Simulation summary

According to r2SCAN on r2SCAN+rVV10 geometries, a Si atom (in C4H13N2Si; bonded to H and 2 N, and to O of the surface) of the adsorbed product of the step O-H* + SiH(NMe2)3 → O-SiH(NMe2)2* + HNMe2 on chlorinated α-Al₂O₃(0001) (5.1 terminal Cl/nm², 5.1 bridging OH/nm²) (at a coverage of 0.73/nm²) (remark: the product may have lower forms) has a Bader atomic charge q(Si) in the electronic ground state of 2.97 e, a Bader atomic charge q(Si) in the core-hole final state, hole charge counted of 2.69 e and a gain in QTAIM electron population of the adsorbate due to the core hole (exaggerates the charge transfer) of 0.30. At the DD-PBE0 on HSE06 geometries level, Au_{C} in C (Fd3̄m) (charge +2, spin 1/2, about C3v symmetry, nucleus: C with 4 C at 1.52 to 1.55 Å, 2.25 Å from the atom with the most spin, mean of 3 alike) shows an isotropic ¹³C hyperfine coupling constant of 31.4 MHz, a dipolar part of the ¹³C hyperfine interaction, (A∥ − A_iso)/2 of 4.86 MHz and a spin density integrated over the atom's Voronoi cell of 0.037 electrons.